Q: What does LAK on r²SCAN geometries give for an In atom (bonded to 4 O and 1 H; to 4 O without the defect; 1.88 Å from the defect) at an O vacancy holding two H (charge 0; as two H on metals; the missing O was bonded to 2 In and 1 Ga; nearest metals Ga at 1.8 Å, In at 2.1 Å, Zn at 3.0 Å, In at 3.2 Å and Zn at 3.4 Å) in a-In–Ga–Zn–O with cation ratio In:Ga:Zn = 5:1:6 (remark: such values missed their lab check, which had only other elements; a learned potential made the glass; includes a lasting rearrangement of the glass)?
A: The ¹¹⁵In nuclear quadrupole coupling constant (C_Q) is -224 MHz.

Task: estimate the r²SCAN with semicore states result for an In atom (bonded to 6 O at 2.10 to 2.43 Å) (the lower in coupling of 2 such) in indium gallium oxide (amorphous, 2 In per 1 Ga) (defect-free, quenched sample 1) (remark: such values missed their lab check, which had only other elements; a learned potential made the glass).
Answer: ¹¹⁵In nuclear quadrupole coupling constant (C_Q) -282 MHz

Q: What does DFT-r2SCAN give for an In atom (with a share of the trapped electrons; neighbours O at 2.10, 2.15, 2.18, 2.47 and 2.50 Å; nearest metal Zn at 2.94 Å; 4.96 Å from the defect) at interstitial H (charge -1; as a hydroxyl; nearest metals Zn at 2.5 Å, Ga at 2.6 Å, In at 2.7 Å, Zn at 2.8 Å and Ga at 3.0 Å) in InGaZnO4 (amorphous, low density, 5.53 g/cm³) (remark: such values missed their lab check, which had only other elements; a learned potential made the glass; the structure isn't a minimum in HSE06; metals trap two of the electrons, and in HSE06 such forms are almost never as stable as charge +1; includes a lasting rearrangement of the glass)?
A: The ¹¹⁵In nuclear quadrupole coupling constant (C_Q) is -173 MHz and the EFG asymmetry parameter η is 0.86.

Task: estimate the LAK on r²SCAN geometries result for an In atom (bonded to 6 O; 2.71 Å from the defect) at interstitial H (charge -1; as a hydroxyl; nearest metals Ga at 2.3 Å, In at 2.5 Å, In at 2.7 Å, In at 2.7 Å and In at 2.9 Å) in amorphous In-Ga oxide (In:Ga = 1:1) (remark: such values missed their lab check, which had only other elements; a learned potential made the glass; metals trap two of the electrons, and in HSE06 such forms are almost never as stable as charge +1).
Answer: ¹¹⁵In nuclear quadrupole coupling constant (C_Q) -233 MHz

Q: What does r²SCAN with semicore states give for an In atom (bonded to 5 O at 2.10 to 2.23 Å) in amorphous In-Ga-Zn oxide (In:Ga:Zn = 3:1:2) (defect-free, quenched sample 2) (remark: such values missed their lab check, which had only other elements; a learned potential made the glass)?
A: The ¹¹⁵In nuclear quadrupole coupling constant (C_Q) is -186 MHz.

Task: estimate the HSE06 on r²SCAN geometries result for an In atom (bonded to 5 O at 2.04 to 2.23 Å) in a-In–Ga–Zn–O with cation ratio In:Ga:Zn = 4:2:3 (defect-free, quenched sample 2) (remark: such values missed their lab check, which had only other elements; a learned potential made the glass).
Answer: ¹¹⁵In nuclear quadrupole coupling constant (C_Q) -170 MHz

Q: What does r²SCAN with semicore states give for an In atom (bonded to 6 O at 2.07 to 2.35 Å) in indium gallium oxide (amorphous, 3 In per 1 Ga) (defect-free, quenched sample 1) (remark: such values missed their lab check, which had only other elements; a learned potential made the glass)?
A: The ¹¹⁵In nuclear quadrupole coupling constant (C_Q) is 243 MHz.

Task: estimate the DFT-r2SCAN result for an In atom (with a share of the trapped electrons; neighbours O at 2.17, 2.21, 2.30, 2.34 and 2.39 Å; nearest metal Zn at 3.11 Å; 2.78 Å from the defect) at interstitial H (charge -1; as a hydroxyl; nearest metals Zn at 2.4 Å, In at 2.6 Å, In at 2.7 Å, In at 2.7 Å and In at 2.8 Å) in a-In–Ga–Zn–O with cation ratio In:Ga:Zn = 5:1:3 (remark: such values missed their lab check, which had only other elements; a learned potential made the glass; it may ionize in a larger cell; metals trap two of the electrons, and in HSE06 such forms are almost never as stable as charge +1).
Answer: ¹¹⁵In nuclear quadrupole coupling constant (C_Q) -209 MHz and EFG asymmetry parameter η 0.40

Task: estimate the LAK on r²SCAN geometries result for an In atom (bonded to 6 O; 2.57 Å from the defect) at interstitial H (charge -1; as a hydroxyl; nearest metals Zn at 2.3 Å, In at 2.6 Å, In at 2.7 Å, In at 3.0 Å and In at 3.0 Å) in amorphous In-Ga-Zn oxide (In:Ga:Zn = 2:1:1) (remark: such values missed their lab check, which had only other elements; a learned potential made the glass; it may ionize in a larger cell; metals trap two of the electrons, and in HSE06 such forms are almost never as stable as charge +1).
Answer: ¹¹⁵In nuclear quadrupole coupling constant (C_Q) 316 MHz

Task: estimate the r²SCAN with semicore states result for an In atom (bonded to 5 O at 2.03 to 2.35 Å) in amorphous In-Ga-Zn oxide (In:Ga:Zn = 1:4:1) (defect-free, quenched sample 2) (remark: such values missed their lab check, which had only other elements; a learned potential made the glass).
Answer: ¹¹⁵In nuclear quadrupole coupling constant (C_Q) -320 MHz

Task: estimate the r²SCAN with semicore states result for an In atom (bonded to 5 O at 2.07 to 2.27 Å) in a-In–Ga–Zn–O with cation ratio In:Ga:Zn = 4:1:1 (defect-free, quenched sample 1) (remark: such values missed their lab check, which had only other elements; a learned potential made the glass).
Answer: ¹¹⁵In nuclear quadrupole coupling constant (C_Q) 254 MHz

Q: What does LAK on r²SCAN geometries give for an In atom (bonded to 6 O at 2.12 to 2.39 Å) in amorphous In-Ga-Zn oxide (In:Ga:Zn = 10:1:1) (defect-free, quenched sample 1) (remark: such values missed their lab check, which had only other elements; a learned potential made the glass)?
A: The ¹¹⁵In nuclear quadrupole coupling constant (C_Q) is -194 MHz.